DFT results

When Ta2Cr4C3As3 (C2/c) is calculated with DFT-r2SCAN, the average volume per atom is 12.9 Å³ per atom.
We ran DFT-HSE06 on LiFe₂P₃O₁₀ (#11) and found that its maximum absolute local magnetic moment on Fe (atomic-sphere integration) is 3.49 Bohr magnetons.
When Rb₂CdSnSe₄ (#121) is calculated with r²SCAN+rVV10, the Bader partial charge averaged over Rb sites is 0.80 e, the Bader partial charge averaged over Cd sites is 0.79 e, the Bader partial charge averaged over Sn sites is 1.27 e and the Bader partial charge averaged over Se sites is -0.91 e.
We ran DFT-r2SCAN on La₂InGaO₆ (#14) and found that its energy above the ground-state hull is 24 meV/atom, its cohesive energy per atom is 5.88 eV/atom and its ρ is 7.15 g/cm3.
When chromium potassium sulfate (#147) is calculated with r²SCAN+U shifted to the HSE06 gap, the static index of refraction (electronic only) is 1.66, the high-frequency dielectric constant is 2.74, the refractive index at 589 nm is 1.67, the long-wavelength refractive-index anisotropy is 0.007, the refractive-index anisotropy at 589 nm is 0.007 and the V-number is 48.
We ran DFT-r2SCAN on LaCoIr (#12) and found that its average volume per atom is 18.1 Å³ per atom.
When La₅Sb₂As₂ (#64) is calculated with r²SCAN+rVV10, the density of states at the Fermi energy is 0.89 per eV per atom.
When Nb₂O₂(SO₄)₃ (#33) is calculated with DFT-r2SCAN, the elastic constant C44 is 14.4 GPa, the elastic constant C55 is 20.1 GPa and the elastic constant C66 is 37.0 GPa.
When VN₂F₄ (#10) is calculated with r²SCAN+U+rVV10, the total magnetic moment per atom is 0.14 Bohr magnetons per atom.
We ran DFT-r2SCAN on 6H-Ba₄Ta₂O₉ (#176) and found that its basal-plane hole effective mass is 6.7 m0 and its m*h,∥c is 6.2 m0.
When VNi₄Ru (#63) is calculated with DFT-r2SCAN, the energy width ΔE of the hyperbolic window is 0.00 eV and the average interband contribution to Im(ε) in the 800–2500 nm range is 74.
When BaCaPd₂Al₄ (#38) is calculated with DFT-r2SCAN, the volume-normalised absorption cross-section of a small spherical particle in water over 400–700 nm is 24 μm²/μm³ and the volume-normalised absorption cross-section of a small spherical particle in water over 700–1350 nm is 7.2 μm²/μm³.